Simulation summary

When the breaking of the Ge-H bond by aqueous HF2⁻ in germanium modeled as the cluster Ge(GeH3)(OH)2-H (microsolvated by 3 extra waters, 1 mol/L etchant, associative route) is calculated with r²SCAN-D4/SMD//B3LYP-D4 (remark: this method missed its lab check; the change with temperature is unreliable; ωB97M-V's barriers for Ge and SiGe are far above those from measured etch rates), the per-bond log10 TST rate (rate in s⁻¹) for 1 M etchant at T = 80 °C is -2.2.
When the aqueous cleavage of the Si-O bond of SiF3-OAs(OH)2 (a cluster model of arsenic-doped oxide) by water (3 further explicit waters, in pure water, associative path) is calculated with r²SCAN-D4/SMD//B3LYP-D4 (remark: this method missed its lab check; the change with temperature is unreliable), the log10 k (Eyring, per bond, k in s⁻¹, 80 °C, pure water) is 8.3 and the log10 k (Eyring, per bond, k in s⁻¹, 160 °C, pure water) is 7.5.
When the wet-etch step in which HF and H3O⁺ in water jointly break the Zr-O bond of the ZrO2 cluster model Zr(OH)3-OZr(OH)3 (3 more waters included explicitly, 1 mol dm⁻³ etchant with its components already associated, metal first takes up the new ligand) is calculated with ωB97M-V/C-PCM//B3LYP-D4 (remark: this method missed its lab check; the change with temperature is unreliable; the metal has fewer neighbors than in many solids, so may react far more easily than its film; the metal may hold too few waters; ωB97M-V's barriers on metals are below measured ones; forms with a further bridge, which can be much lower, were left out), the log10(k_Eyring/s⁻¹) per bond at 80 °C with 1 mol/L pre-associated etchant is 4.2.
We ran r²SCAN-D4/SMD//B3LYP-D4 on aqueous-phase silicon–nitrogen bond hydrolysis assisted by H3PO4 in silicon nitride modeled as the Si(NHSiH3)(OH)2-NHSiH3 cluster (microsolvated by 3 extra waters, 1 mol/L etchant, associative route) (remark: this method missed its lab check; the change with temperature is unreliable; ωB97M-V's Si-N barriers are far below those from measured etch rates) and found that its per-bond log10 TST rate (rate in s⁻¹) for 1 M etchant at T = 80 °C is 4.2 and its per-bond log10 TST rate (rate in s⁻¹) for 1 M etchant at T = 160 °C is 3.7.
We ran ωB97M-V/C-PCM//B3LYP-D4 on the aqueous cleavage of the Si-C bond of Si(OH)2F-CH3 (a cluster model of a low-k organosilicate) by F⁻ (3 further explicit waters, etchant at 1 mol/L, associative path) (remark: this method missed its lab check; the change with temperature is unreliable) and found that its per-bond log10 TST rate (rate in s⁻¹) for 1 M etchant at T = 80 °C is -13.0.
When water attack on the SiN_x model cluster Si(NH2)3-N(SiH3)2 in the aqueous phase with rupture of the Si–N bond (associative route in pure H₂O, 3 explicit waters in addition to the reactants) is calculated with DLPNO-CCSD(T)/CBS//B3LYP-D4 plus ωB97M-V/SMD solvation (remark: this method missed its lab check; the change with temperature is unreliable; probably overstates the barrier, as another protonated group would leave first; ωB97M-V's Si-N barriers are far below those from measured etch rates), the log10 k (Eyring, per bond, k in s⁻¹, 80 °C, pure water) is -2.2 and the log10 k (Eyring, per bond, k in s⁻¹, 160 °C, pure water) is -1.0.
When the aqueous wet-etch step in which HF breaks the Si-Br bond of Si(SiH3)3-Br (a cluster model for silicon previously etched with a halogen) (microsolvated by 3 extra waters, 1 mol/L etchant, associative route) is calculated with r²SCAN-D4/SMD//B3LYP-D4 (remark: this method missed its lab check; the change with temperature is unreliable; rough, as its top isn't a saddle), the per-bond log10 TST rate (rate in s⁻¹) for 1 M etchant at T = 80 °C is 5.2.
We ran r²SCAN-D4/SMD//B3LYP-D4 on the aqueous oxidation of the Si-Ge bond of SiH2(GeH3)-GeH3 (a cluster model of SiGe) by peracetic acid with HF (3 further explicit waters, etchant at 1 mol/L, its parts already together, one-step oxidation) (remark: this method missed its lab check; the change with temperature is unreliable; ωB97M-V's barriers for Ge and SiGe are far above those from measured etch rates) and found that its log10(k_Eyring/s⁻¹) per bond at 80 °C with 1 mol/L pre-associated etchant is -0.7.
We ran ωB97M-V/C-PCM//B3LYP-D4 on the aqueous cleavage of the Si-O bond of Si(OH)3-OSi(OH)3 (a cluster model of SiO2) by F⁻ (4 further explicit waters, etchant at 1 mol/L, associative path) (remark: this method missed its lab check; the change with temperature is unreliable) and found that its per-bond log10 TST rate (rate in s⁻¹) for 1 M etchant at T = 80 °C is 4.7.
We ran ωB97M-V/C-PCM//B3LYP-D4 on F⁻-induced Si–Si bond scission in the silicon model cluster Si(OH)3–SiH3 in water (microsolvated by 4 extra waters, 1 mol/L etchant, associative route) (remark: this method missed its lab check; the change with temperature is unreliable) and found that its per-bond log10 TST rate (rate in s⁻¹) for 1 M etchant at T = 80 °C is 6.2.
When the aqueous cleavage of the Si-O bond of SiF3-OSi(OSiH3)3 (a cluster model of SiO2) by acid hydrolysis with H3O⁺ (3 further explicit waters, etchant at 1 mol/L, associative path) is calculated with LC-ωPBE-D3(BJ)/SMD//B3LYP-D4 (remark: this method missed its lab check; the change with temperature is unreliable; probably too high, as the hydronium must stay beside the bond), the per-bond log10 TST rate (rate in s⁻¹) for 1 M etchant at T = 80 °C is 1.0 and the per-bond log10 TST rate (rate in s⁻¹) for 1 M etchant at T = 160 °C is 1.0.
When Si–O bond cleavage in Si(OSiH3)2F-OSiH3 (a cluster model of SiO2) by NH3 in aqueous solution (microsolvated by 3 extra waters, 1 mol/L etchant, associative route) is calculated with PBE0-D3(BJ)/SMD//B3LYP-D4 (remark: this method missed its lab check; the change with temperature is unreliable), the per-bond log10 TST rate (rate in s⁻¹) for 1 M etchant at T = 80 °C is -0.9.
We ran PBE0-D3(BJ)/SMD//B3LYP-D4 on the aqueous cleavage of the Si-N bond of Si(OPO(OH)2)(OH)2-NHSiH3 (a cluster model of nitride in phosphoric acid) by water (associative route in pure H₂O, 3 explicit waters in addition to the reactants) (remark: this method missed its lab check; the change with temperature is unreliable; ωB97M-V's Si-N barriers are far below those from measured etch rates) and found that its log10 k (Eyring, per bond, k in s⁻¹, 80 °C, pure water) is 6.7 and its log10 k (Eyring, per bond, k in s⁻¹, 160 °C, pure water) is 7.7.
When Si–O bond cleavage in Si(OSiH3)(OH)2-OSiH3 (a cluster model of SiO2) by H3PO4 in aqueous solution (microsolvated by 3 extra waters, 1 mol/L etchant, associative route) is calculated with ωB97M-V/C-PCM//B3LYP-D4 (remark: this method missed its lab check; the change with temperature is unreliable), the per-bond log10 TST rate (rate in s⁻¹) for 1 M etchant at T = 80 °C is 0.6 and the per-bond log10 TST rate (rate in s⁻¹) for 1 M etchant at T = 160 °C is 0.6.
When the aqueous-phase reaction of HF, aided by H3O⁺, with the silicon nitride model compound Si(NH2)(OH)2-NHSiH3 to break the Si–N bond (explicit solvation by 3 extra waters, 1 molar etchant in preassociated form, associative channel) is calculated with LC-ωPBE-D3(BJ)/SMD//B3LYP-D4 (remark: this method missed its lab check; the change with temperature is unreliable; probably overstates the barrier, as another protonated group would leave first; rough, as its top isn't a saddle; ωB97M-V's Si-N barriers are far below those from measured etch rates), the log10(k_Eyring/s⁻¹) per bond at 80 °C with 1 mol/L pre-associated etchant is 9.1.
We ran LC-ωPBE-D3(BJ)/SMD//B3LYP-D4 on the aqueous cleavage of the Sn-O bond of Sn(CH3)(OH)2-OSn(OH)2CH3 (a cluster model of a tin-oxo resist) by acetic acid (3 additional explicit water molecules, 1 M etchant, pathway in which the metal first binds the incoming group) (remark: this method missed its lab check; the change with temperature is unreliable; rough, as its top isn't a saddle; the metal has fewer neighbors than in many solids, so may react far more easily than its film; the metal may hold too few waters; ωB97M-V's barriers on metals are below measured ones; forms with a further bridge, which can be much lower, were left out) and found that its per-bond log10 TST rate (rate in s⁻¹) for 1 M etchant at T = 80 °C is 9.7.
We ran PBE0-D3(BJ)/SMD//B3LYP-D4 on HF-mediated Si–N bond scission in aqueous solution at a SiH-NH vertex of the Si4(NH)6 cage (silicon nitride cluster model, H on the other vertices) (microsolvated by 3 extra waters, 1 mol/L etchant, associative route) (remark: this method missed its lab check; the change with temperature is unreliable; ωB97M-V's Si-N barriers are far below those from measured etch rates) and found that its per-bond log10 TST rate (rate in s⁻¹) for 1 M etchant at T = 80 °C is 8.2.
We ran PBE0-D3(BJ)/SMD//B3LYP-D4 on the Si-Ge bond-breaking step in wet etching of SiGe (modeled by the Si(GeH3)2(OH)-GeH3 cluster) by liquid water (associative route in pure H₂O, 3 explicit waters in addition to the reactants) (remark: this method missed its lab check; the change with temperature is unreliable; a lower path may exist; ωB97M-V's barriers for Ge and SiGe are far above those from measured etch rates) and found that its log10 k (Eyring, per bond, k in s⁻¹, 80 °C, pure water) is -1.8 and its log10 k (Eyring, per bond, k in s⁻¹, 160 °C, pure water) is -0.7.
When the cleavage of the Si–C bond in Si(OH)3-CH2SiH3 (model cluster for SiC or SiCO) by aqueous NH2O⁻ (microsolvated by 3 extra waters, 1 mol/L etchant, associative route) is calculated with PBE0-D3(BJ)/SMD//B3LYP-D4 (remark: this method missed its lab check; the change with temperature is unreliable; B3LYP-D4 and ωB97M-V disagree, so the saddle may be misplaced), the per-bond log10 TST rate (rate in s⁻¹) for 1 M etchant at T = 80 °C is -7.0.
When the aqueous cleavage of the B-O bond of [B(OH)F2-OSiH3]⁻ (a cluster model of borosilicate glass) by H3PO4 (explicit solvation by 3 extra waters, 1 molar etchant, dissociative channel) is calculated with ωB97M-V/C-PCM//B3LYP-D4 (remark: this method missed its lab check; the change with temperature is unreliable; rough, as its top isn't a saddle), the per-bond log10 TST rate (rate in s⁻¹) for 1 M etchant at T = 80 °C is 2.8 and the per-bond log10 TST rate (rate in s⁻¹) for 1 M etchant at T = 160 °C is 3.0.
When the aqueous cleavage of the Ti-N bond of Ti(OOH)(OH)2-NHTi(OH)3 (a cluster model of titanium nitride in peroxide) by OH⁻ (3 extra explicit H2O, [etchant] = 1 M, hydrolysis pathway) is calculated with LC-ωPBE-D3(BJ)/SMD//B3LYP-D4 (remark: this method missed its lab check; the change with temperature is unreliable; the metal has fewer neighbors than in many solids, so may react far more easily than its film; the metal may hold too few waters; ωB97M-V's barriers on metals are below measured ones; forms with a further bridge, which can be much lower, were left out), the per-bond log10 TST rate (rate in s⁻¹) for 1 M etchant at T = 80 °C is 10.6.
We ran PBE0-D3(BJ)/SMD//B3LYP-D4 on the reaction of NH3 with Ge(OH)3–OSiH3 (model compound for oxidized SiGe) that cleaves the Ge–O linkage in aqueous solution (microsolvated by 3 extra waters, 1 mol/L etchant, associative route) (remark: this method missed its lab check; the change with temperature is unreliable) and found that its per-bond log10 TST rate (rate in s⁻¹) for 1 M etchant at T = 80 °C is 0.9.
We ran DLPNO-CCSD(T)/CBS//B3LYP-D4 plus ωB97M-V/SMD solvation on acid-mediated hydrolysis of the silicon–fluorine bond by aqueous H3O⁺ on a halogen-etched silicon surface modeled as a SiH(SiH3)2–F cluster (microsolvated by 3 extra waters, 1 mol/L etchant, associative route) (remark: this method missed its lab check; the change with temperature is unreliable; probably too high, as the hydronium must stay beside the bond) and found that its per-bond log10 TST rate (rate in s⁻¹) for 1 M etchant at T = 80 °C is -3.5 and its per-bond log10 TST rate (rate in s⁻¹) for 1 M etchant at T = 160 °C is -2.4.
When aqueous H2O2 oxidation, with HCl participating, of the Si–Ge bond in a cluster mimicking SiGe (Si(GeH3)(OH)2-GeH3) (stepwise oxidation mechanism, with 3 additional explicit waters, etchant as a preformed complex at 1 M) is calculated with LC-ωPBE-D3(BJ)/SMD//B3LYP-D4 (remark: this method missed its lab check; the change with temperature is unreliable; ωB97M-V's barriers for Ge and SiGe are far above those from measured etch rates), the log10(k_Eyring/s⁻¹) per bond at 80 °C with 1 mol/L pre-associated etchant is -5.0.